Relaxed structures from a DFT study of CH3CHI adsorbed on Ru(0001) precovered with 1.9 chd per nm²

They can include metastable forms and reference structures, such as a clean host or a free molecule. Learned potentials proposed many of the starting structures, and made any amorphous part.

A slab (C20H28IRu100), relaxed in rev-vdW-DF2 with the first 50 atoms held:
149
Lattice="13.5531 0 0 -6.7765 11.7373 0 0 0 25" pbc="T T F"
Ru 0 1.565 6
Ru 2.711 1.565 6
Ru 5.421 1.565 6
Ru 8.132 1.565 6
Ru 10.842 1.565 6
Ru -1.355 3.912 6
Ru 1.355 3.912 6
Ru 4.066 3.912 6
Ru 6.777 3.912 6
Ru 9.487 3.912 6
Ru -2.711 6.26 6
Ru 0 6.26 6
Ru 2.711 6.26 6
Ru 5.421 6.26 6
Ru 8.132 6.26 6
Ru -4.066 8.607 6
Ru -1.355 8.607 6
Ru 1.355 8.607 6
Ru 4.066 8.607 6
Ru 6.776 8.607 6
Ru -5.421 10.955 6
Ru -2.711 10.955 6
Ru 0 10.955 6
Ru 2.711 10.955 6
Ru 5.421 10.955 6
Ru 1.355 0.782 8.138
Ru 4.066 0.782 8.138
Ru 6.777 0.782 8.138
Ru 9.487 0.782 8.138
Ru 12.198 0.782 8.138
Ru 0 3.13 8.138
Ru 2.711 3.13 8.138
Ru 5.421 3.13 8.138
Ru 8.132 3.13 8.138
Ru 10.843 3.13 8.138
Ru -1.355 5.477 8.138
Ru 1.355 5.477 8.138
Ru 4.066 5.477 8.138
Ru 6.777 5.477 8.138
Ru 9.487 5.477 8.138
Ru -2.711 7.825 8.138
Ru 0 7.825 8.138
Ru 2.711 7.825 8.138
Ru 5.421 7.825 8.138
Ru 8.132 7.825 8.138
Ru -4.066 10.172 8.138
Ru -1.355 10.172 8.138
Ru 1.355 10.172 8.138
Ru 4.066 10.172 8.138
Ru 6.777 10.172 8.138
Ru 6.779 3.92 10.248
Ru 2.7 10.956 10.245
Ru -0.013 1.569 10.268
Ru 2.716 1.558 10.288
Ru 5.42 1.558 10.269
Ru 8.127 1.572 10.284
Ru 10.841 1.567 10.272
Ru -1.358 3.916 10.254
Ru 1.349 3.915 10.281
Ru 4.069 3.899 10.264
Ru 9.491 3.913 10.288
Ru 5.417 6.249 10.27
Ru -2.712 6.261 10.282
Ru -0.001 6.259 10.274
Ru 2.702 6.267 10.267
Ru 8.129 6.257 10.281
Ru -4.061 8.605 10.283
Ru -1.353 8.607 10.294
Ru 1.361 8.614 10.264
Ru 4.06 8.616 10.269
Ru 6.785 8.619 10.278
Ru -5.417 10.943 10.258
Ru -2.714 10.956 10.264
Ru 0.001 10.962 10.28
Ru 5.43 10.96 10.269
Ru 1.351 0.784 12.326
Ru 9.499 0.807 12.317
Ru -0.024 3.139 12.316
Ru 2.659 3.114 12.314
Ru 8.162 3.124 12.328
Ru 10.83 3.157 12.329
Ru -1.373 5.452 12.322
Ru 6.742 5.451 12.322
Ru -2.681 7.85 12.344
Ru 0.014 7.836 12.336
Ru 5.435 7.815 12.3
Ru -4.077 10.175 12.332
Ru -1.341 10.172 12.337
Ru 1.387 10.15 12.319
Ru 4.031 0.799 12.379
Ru 6.811 0.762 12.399
Ru 12.196 0.829 12.404
Ru 5.408 3.107 12.383
Ru 1.312 5.476 12.402
Ru 4.053 5.487 12.355
Ru 9.48 5.466 12.389
Ru 2.768 7.835 12.384
Ru 8.142 7.823 12.364
Ru 6.778 10.135 12.381
Ru 4.084 10.185 12.374
H 1.151 0.696 14.346
H -2.605 8.097 14.295
C 3.608 5.866 14.439
C 3.34 7.334 14.444
H 0.282 7.631 14.416
H -1.225 10.41 14.372
C 4.737 10.461 14.435
C 11.387 0.171 14.483
C 4.149 1.403 14.473
C 6.579 1.878 14.493
C 5.238 2.426 14.452
C 2.421 5.037 14.478
C 6.142 9.957 14.462
C 6.832 0.47 14.576
C 12.521 1.039 14.578
C 1.104 5.59 14.587
H 10.396 0.593 14.711
H 7.41 2.566 14.71
H 2.547 3.964 14.692
I 8.33 6.37 14.747
H 4.264 7.876 14.703
H 6.177 8.889 14.738
H 3.184 1.86 14.75
H 7.855 0.201 14.867
H 12.295 2.073 14.866
H 0.323 4.876 14.872
H 5.09 3.367 15.005
H 4.485 5.493 14.989
H 3.968 9.91 14.999
C 0.298 0.508 15.075
C 0.908 6.997 15.12
C -1.019 11.267 15.09
H -2.073 6.675 15.282
C 4.442 0.232 15.414
C -2.586 7.637 15.425
C 2.217 7.728 15.408
H 2.05 8.818 15.399
H -5.483 10.345 15.397
C 7.047 10.755 15.404
H -3.165 11.244 15.407
H 0.622 1.097 15.954
H 0.283 6.957 16.031
C -3.902 7.553 15.992
H -1.934 8.355 15.951
H -0.636 10.728 15.978
H -4.435 8.483 16.228
H 4.513 0.635 16.447
H 2.543 7.458 16.435
H 6.654 10.637 16.437

A slab (C20H28IRu100), relaxed in rev-vdW-DF2 with the first 50 atoms held:
149
Lattice="13.5531 0 0 -6.7765 11.7373 0 0 0 25" pbc="T T F"
Ru 0 1.565 6
Ru 2.711 1.565 6
Ru 5.421 1.565 6
Ru 8.132 1.565 6
Ru 10.842 1.565 6
Ru -1.355 3.912 6
Ru 1.355 3.912 6
Ru 4.066 3.912 6
Ru 6.777 3.912 6
Ru 9.487 3.912 6
Ru -2.711 6.26 6
Ru 0 6.26 6
Ru 2.711 6.26 6
Ru 5.421 6.26 6
Ru 8.132 6.26 6
Ru -4.066 8.607 6
Ru -1.355 8.607 6
Ru 1.355 8.607 6
Ru 4.066 8.607 6
Ru 6.776 8.607 6
Ru -5.421 10.955 6
Ru -2.711 10.955 6
Ru 0 10.955 6
Ru 2.711 10.955 6
Ru 5.421 10.955 6
Ru 1.355 0.782 8.138
Ru 4.066 0.782 8.138
Ru 6.777 0.782 8.138
Ru 9.487 0.782 8.138
Ru 12.198 0.782 8.138
Ru 0 3.13 8.138
Ru 2.711 3.13 8.138
Ru 5.421 3.13 8.138
Ru 8.132 3.13 8.138
Ru 10.843 3.13 8.138
Ru -1.355 5.477 8.138
Ru 1.355 5.477 8.138
Ru 4.066 5.477 8.138
Ru 6.777 5.477 8.138
Ru 9.487 5.477 8.138
Ru -2.711 7.825 8.138
Ru 0 7.825 8.138
Ru 2.711 7.825 8.138
Ru 5.421 7.825 8.138
Ru 8.132 7.825 8.138
Ru -4.066 10.172 8.138
Ru -1.355 10.172 8.138
Ru 1.355 10.172 8.138
Ru 4.066 10.172 8.138
Ru 6.777 10.172 8.138
Ru 6.796 3.921 10.244
Ru 0.008 1.556 10.271
Ru 2.703 1.559 10.274
Ru 5.44 1.566 10.283
Ru 8.129 1.568 10.257
Ru 10.84 1.568 10.28
Ru -1.364 3.903 10.255
Ru 1.34 3.916 10.268
Ru 4.071 3.927 10.26
Ru 9.495 3.915 10.263
Ru -2.711 6.242 10.282
Ru -0.012 6.254 10.293
Ru 2.728 6.264 10.252
Ru 5.411 6.259 10.269
Ru 8.137 6.262 10.284
Ru -4.072 8.611 10.265
Ru -1.355 8.613 10.28
Ru 1.356 8.607 10.274
Ru 4.065 8.615 10.253
Ru 6.79 8.632 10.287
Ru -5.422 10.947 10.273
Ru 2.699 10.941 10.29
Ru 5.413 10.949 10.254
Ru -2.709 10.962 10.3
Ru -0.006 10.959 10.261
Ru 4.074 0.814 12.319
Ru 9.485 0.807 12.317
Ru 12.192 0.796 12.31
Ru 0.025 3.11 12.308
Ru 2.691 3.116 12.325
Ru 8.118 3.14 12.303
Ru 10.858 3.125 12.342
Ru 5.447 3.178 12.329
Ru 1.365 5.475 12.348
Ru 6.736 5.485 12.315
Ru -2.687 7.836 12.32
Ru -0.02 7.807 12.308
Ru 5.443 7.803 12.311
Ru 8.09 7.785 12.314
Ru -1.358 10.148 12.344
Ru 4.061 10.125 12.324
Ru 1.361 0.778 12.394
Ru -1.335 5.452 12.428
Ru 4.103 5.489 12.426
Ru 2.721 7.839 12.393
Ru -4.022 10.15 12.363
Ru 6.786 0.809 12.472
Ru 9.456 5.528 12.477
Ru 1.361 10.11 12.466
Ru 6.743 10.139 12.514
C 2.788 6.339 13.798
H 1.788 5.642 14.054
H 9.687 0.89 14.237
H 11.966 0.865 14.267
H -2.75 8.074 14.256
C -5.265 10.722 14.316
C -2.492 4.434 14.369
H -4.242 10.252 14.417
C 0.056 10.401 14.355
C 6.453 0.066 14.506
C 1.414 0.415 14.543
H 11.241 3.34 14.495
C 9.699 4.899 14.541
H -0.746 9.653 14.52
C 7.455 1.082 14.589
I 4.1 2.839 14.646
C -1.379 5.328 14.598
C 9.445 6.307 14.587
C 7.16 9.86 14.584
C 1.415 10.005 14.644
C 5.861 10.478 14.554
H 8.931 4.179 14.841
H 5.023 9.818 14.814
H 5.439 0.274 14.854
H 2.363 0.86 14.855
H -0.439 4.836 14.876
H 8.441 6.595 14.917
H 7.305 8.821 14.891
H 1.554 8.962 14.941
C 12.492 0.183 15.013
C 8.864 0.698 15.005
H 7.115 2.054 14.956
C -2.996 7.252 15.011
C 3.185 6.621 15.239
H 4.09 7.246 15.275
C 0.255 0.836 15.421
H 0.153 1.934 15.425
C -1.697 6.557 15.424
H -0.856 7.272 15.386
H 3.261 10.684 15.53
C 2.206 10.987 15.479
H 9.197 1.39 15.803
H 3.398 5.683 15.783
H 2.377 7.143 15.786
H -3.367 7.882 15.842
H 11.775 0.223 15.855
H 0.484 0.529 16.463
H -1.797 6.24 16.483
H 1.816 10.935 16.517

A slab (C20H28IRu100), relaxed in rev-vdW-DF2 with the first 50 atoms held:
149
Lattice="13.5531 0 0 -6.7765 11.7373 0 0 0 25" pbc="T T F"
Ru 0 1.565 6
Ru 2.711 1.565 6
Ru 5.421 1.565 6
Ru 8.132 1.565 6
Ru 10.842 1.565 6
Ru -1.355 3.912 6
Ru 1.355 3.912 6
Ru 4.066 3.912 6
Ru 6.777 3.912 6
Ru 9.487 3.912 6
Ru -2.711 6.26 6
Ru 0 6.26 6
Ru 2.711 6.26 6
Ru 5.421 6.26 6
Ru 8.132 6.26 6
Ru -4.066 8.607 6
Ru -1.355 8.607 6
Ru 1.355 8.607 6
Ru 4.066 8.607 6
Ru 6.776 8.607 6
Ru -5.421 10.955 6
Ru -2.711 10.955 6
Ru 0 10.955 6
Ru 2.711 10.955 6
Ru 5.421 10.955 6
Ru 1.355 0.782 8.138
Ru 4.066 0.782 8.138
Ru 6.777 0.782 8.138
Ru 9.487 0.782 8.138
Ru 12.198 0.782 8.138
Ru 0 3.13 8.138
Ru 2.711 3.13 8.138
Ru 5.421 3.13 8.138
Ru 8.132 3.13 8.138
Ru 10.843 3.13 8.138
Ru -1.355 5.477 8.138
Ru 1.355 5.477 8.138
Ru 4.066 5.477 8.138
Ru 6.777 5.477 8.138
Ru 9.487 5.477 8.138
Ru -2.711 7.825 8.138
Ru 0 7.825 8.138
Ru 2.711 7.825 8.138
Ru 5.421 7.825 8.138
Ru 8.132 7.825 8.138
Ru -4.066 10.172 8.138
Ru -1.355 10.172 8.138
Ru 1.355 10.172 8.138
Ru 4.066 10.172 8.138
Ru 6.777 10.172 8.138
Ru 10.838 1.562 10.248
Ru 2.718 10.955 10.248
Ru -0.004 1.557 10.271
Ru 2.712 1.552 10.257
Ru 5.414 1.562 10.261
Ru 8.146 1.569 10.274
Ru -1.36 3.897 10.273
Ru 1.351 3.916 10.265
Ru 4.065 3.906 10.261
Ru 6.78 3.92 10.26
Ru 9.487 3.92 10.276
Ru -2.728 6.259 10.282
Ru 0.017 6.273 10.269
Ru 2.703 6.273 10.281
Ru 5.436 6.259 10.266
Ru 8.128 6.265 10.267
Ru -4.067 8.593 10.268
Ru -1.351 8.608 10.273
Ru 1.349 8.619 10.257
Ru 4.053 8.596 10.29
Ru 6.772 8.603 10.258
Ru -5.404 10.939 10.298
Ru -2.721 10.944 10.282
Ru 0.011 10.95 10.286
Ru 5.431 10.956 10.291
Ru 4.062 0.767 12.318
Ru 6.756 0.787 12.319
Ru 9.517 0.797 12.308
Ru 0.018 3.133 12.338
Ru 2.712 3.147 12.305
Ru 5.346 3.128 12.334
Ru 1.382 5.431 12.305
Ru -1.336 5.487 12.322
Ru 4.041 5.482 12.296
Ru -2.646 7.838 12.345
Ru 0.005 7.817 12.338
Ru 5.431 7.802 12.315
Ru 6.772 10.143 12.323
Ru -1.337 10.217 12.307
Ru 4.08 10.179 12.327
Ru 1.376 0.787 12.353
Ru 12.175 0.797 12.355
Ru 8.084 3.083 12.391
Ru 10.838 3.184 12.392
Ru 6.721 5.411 12.416
Ru 9.573 5.443 12.383
Ru 2.696 7.787 12.443
Ru 8.096 7.789 12.482
Ru -4.014 10.163 12.459
Ru 1.361 10.221 12.46
C 10.652 4.54 13.987
H 4.399 10.264 14.199
H 6.689 0.998 14.335
H -0.899 5.598 14.329
C 1.379 8.184 14.348
C -3.603 8.732 14.281
H 6.77 10.29 14.31
C 5.059 3.589 14.427
H -2.546 8.352 14.378
C 7.807 2.918 14.539
C 6.041 4.708 14.471
H 0.534 7.482 14.518
C 8.892 7.748 14.501
C 1.081 9.607 14.516
C 2.157 10.551 14.547
I -0.058 1.653 14.595
H 4.034 3.937 14.646
C 7.415 4.321 14.556
C 2.716 7.695 14.612
C 7.537 8.189 14.616
C -3.832 10.113 14.644
H 9.902 4.128 14.677
C -1.803 5.159 14.847
H 9.193 6.754 14.836
H 8.822 2.738 14.913
H 8.134 5.055 14.919
H 2.782 6.645 14.92
H 0.092 9.885 14.895
C 3.546 10.083 14.947
H -2.943 10.695 14.914
H 1.905 11.554 14.903
H 5.749 5.647 14.959
H 6.828 7.447 14.992
C 6.818 1.877 15.05
C 7.271 9.616 15.074
H 4.673 1.641 15.307
C 5.434 2.438 15.358
H 4.65 8.265 15.378
C 3.608 8.625 15.406
H -1.359 4.395 15.51
H -2.2 5.982 15.469
C -5.018 10.325 15.557
H 3.913 10.751 15.749
H -5.208 11.396 15.703
H 7.239 1.38 15.946
H 6.515 9.6 15.881
H 5.434 2.82 16.401
H 3.288 8.584 16.468
H -4.756 9.909 16.553

A slab (C20H28IRu100), relaxed in rev-vdW-DF2 with the first 50 atoms held:
149
Lattice="13.5531 0 0 -6.7765 11.7373 0 0 0 25" pbc="T T F"
Ru 0 1.565 6
Ru 2.711 1.565 6
Ru 5.421 1.565 6
Ru 8.132 1.565 6
Ru 10.842 1.565 6
Ru -1.355 3.912 6
Ru 1.355 3.912 6
Ru 4.066 3.912 6
Ru 6.777 3.912 6
Ru 9.487 3.912 6
Ru -2.711 6.26 6
Ru 0 6.26 6
Ru 2.711 6.26 6
Ru 5.421 6.26 6
Ru 8.132 6.26 6
Ru -4.066 8.607 6
Ru -1.355 8.607 6
Ru 1.355 8.607 6
Ru 4.066 8.607 6
Ru 6.776 8.607 6
Ru -5.421 10.955 6
Ru -2.711 10.955 6
Ru 0 10.955 6
Ru 2.711 10.955 6
Ru 5.421 10.955 6
Ru 1.355 0.782 8.138
Ru 4.066 0.782 8.138
Ru 6.777 0.782 8.138
Ru 9.487 0.782 8.138
Ru 12.198 0.782 8.138
Ru 0 3.13 8.138
Ru 2.711 3.13 8.138
Ru 5.421 3.13 8.138
Ru 8.132 3.13 8.138
Ru 10.843 3.13 8.138
Ru -1.355 5.477 8.138
Ru 1.355 5.477 8.138
Ru 4.066 5.477 8.138
Ru 6.777 5.477 8.138
Ru 9.487 5.477 8.138
Ru -2.711 7.825 8.138
Ru 0 7.825 8.138
Ru 2.711 7.825 8.138
Ru 5.421 7.825 8.138
Ru 8.132 7.825 8.138
Ru -4.066 10.172 8.138
Ru -1.355 10.172 8.138
Ru 1.355 10.172 8.138
Ru 4.066 10.172 8.138
Ru 6.777 10.172 8.138
Ru 6.781 8.614 10.24
Ru 0 1.576 10.283
Ru 2.717 1.569 10.265
Ru 5.425 1.565 10.269
Ru 8.134 1.556 10.266
Ru 10.839 1.56 10.265
Ru -1.346 3.926 10.29
Ru 1.351 3.908 10.271
Ru 4.064 3.913 10.284
Ru 6.773 3.921 10.259
Ru 9.485 3.912 10.265
Ru -0.002 6.248 10.266
Ru 8.119 6.243 10.29
Ru -2.718 6.256 10.254
Ru 2.709 6.26 10.282
Ru 5.418 6.269 10.267
Ru -4.063 8.612 10.28
Ru -1.341 8.593 10.289
Ru 1.347 8.6 10.297
Ru 4.077 8.603 10.277
Ru -2.712 10.947 10.27
Ru 5.424 10.95 10.259
Ru -5.424 10.957 10.281
Ru -0.009 10.958 10.264
Ru 2.72 10.961 10.258
Ru 4.078 0.782 12.317
Ru 12.215 0.772 12.35
Ru 0.001 3.114 12.33
Ru 2.722 3.139 12.326
Ru 5.385 3.093 12.311
Ru 10.875 3.116 12.311
Ru 9.486 5.457 12.32
Ru -2.722 7.825 12.327
Ru 8.138 7.826 12.315
Ru 2.735 7.88 12.312
Ru -1.37 10.173 12.32
Ru 1.372 10.172 12.325
Ru 4.054 10.195 12.317
Ru 6.753 10.168 12.312
Ru 1.373 0.796 12.352
Ru 6.758 0.752 12.403
Ru 9.535 0.811 12.372
Ru 8.161 3.105 12.359
Ru 4.039 5.435 12.355
Ru 6.768 5.449 12.431
Ru 1.406 5.463 12.364
Ru 0.043 7.828 12.43
Ru -4.062 10.182 12.352
Ru -1.397 5.453 12.489
Ru 5.413 7.878 12.469
H -2.877 8.039 14.24
H 8.324 8 14.231
H 12.5 0.501 14.345
C 5.303 5.974 14.323
C 0.36 6.386 14.325
C 9.445 1.493 14.442
C 8.317 2.469 14.431
H 1.396 5.976 14.45
H 1.39 10.467 14.37
C 6.995 1.867 14.473
H 4.444 5.266 14.459
C -0.73 5.442 14.539
C 5.015 7.387 14.52
C 6.8 0.453 14.581
C 6.628 5.466 14.6
C -2.072 5.934 14.586
C 0.166 7.792 14.601
C 6.106 8.316 14.555
H 10.394 2.005 14.69
H 6.13 2.511 14.694
I -4.638 11.605 14.798
H 5.791 0.147 14.881
H -0.482 4.438 14.893
H 6.656 4.423 14.925
H -2.826 5.223 14.939
H 4.015 7.676 14.858
H 1.07 8.335 14.898
H 5.856 9.333 14.878
H 8.446 3.406 14.994
C -2.318 7.38 14.991
C 7.48 7.83 14.985
C 1.142 11.304 15.094
H -0.346 1.859 15.285
C 9.211 0.321 15.398
C 12.877 0.821 15.447
H 8.543 5.995 15.445
C 7.507 6.371 15.435
C -1.059 8.137 15.421
H -1.253 9.223 15.39
H 3.287 11.36 15.38
H -3.057 7.391 15.815
H 7.849 8.487 15.797
H 0.795 10.754 15.989
C -6.438 11.684 15.984
H 11.959 0.799 16.054
H 6.836 10.669 16.293
H 9.14 0.728 16.431
H 7.145 6.328 16.484
H -0.847 7.881 16.48
